Task: estimate the PBE0-D3(BJ)//ωB97X-D3(BJ) result for the gas-phase dissociative ionization e⁻ + SbH2(OiPr) → SbH(OiPr) + H⁺ + 2 e⁻ (remark: not checked against measurements).
Answer: thermodynamic energy threshold E_thr at 0 K 16.25 eV

Task: estimate the ωB97M-V//ωB97X-D3(BJ) result for the gas-phase dissociative ionization e⁻ + InCl2(OMe) → InCl2⁺ + OCH3 + 2 e⁻ (remark: not checked against measurements).
Answer: thermodynamic energy threshold E_thr at 0 K 10.93 eV

Q: What does B2GP-PLYP-D3(BJ)//ωB97X-D3(BJ) give for the gas-phase dissociative ionization e⁻ + Mo(O2CH) → Mo⁺ + O2CH + 2 e⁻ (remark: not checked against measurements)?
A: The thermodynamic energy threshold E_thr at 0 K is 10.90 eV.

Task: estimate the CCSD(T)//ωB97X-D3(BJ) result for the gas-phase dissociative electron attachment e⁻ + ZnEt(OMe) → Zn(OMe) + C2H5⁻ (remark: not checked against measurements).
Answer: thermodynamic energy threshold E_thr at 0 K 3.31 eV

Task: estimate the PBE0-D3(BJ)//ωB97X-D3(BJ) result for the gas-phase dissociative ionization e⁻ + W(CO)4(CNMe) → W(CO)3(CNMe) + CO⁺ + 2 e⁻ (CNMe: methyl isocyanide) (remark: not checked against measurements).
Answer: thermodynamic energy threshold E_thr at 0 K 16.01 eV

Q: What does B2GP-PLYP-D3(BJ)//ωB97X-D3(BJ) give for the gas-phase dissociative electron attachment e⁻ + MoSF2 → MoSF⁻ + F (remark: not checked against measurements; spin-contaminated; a ground state's spin is unsure)?
A: The thermodynamic energy threshold E_thr at 0 K is 3.67 eV.

Task: estimate the B2GP-PLYP-D3(BJ)//ωB97X-D3(BJ) result for the gas-phase dissociative ionization e⁻ + InMe(NiPr2) → In(NiPr2) + CH3⁺ + 2 e⁻ (remark: not checked against measurements).
Answer: thermodynamic energy threshold E_thr at 0 K 10.38 eV

Task: estimate the PBE0-D3(BJ)//ωB97X-D3(BJ) result for the gas-phase ion-pair formation e⁻ + OiPr → iPr⁺ + O⁻ + e⁻ (parent molecule: isopropoxyl radical) (remark: not checked against measurements).
Answer: thermodynamic energy threshold E_thr at 0 K 9.90 eV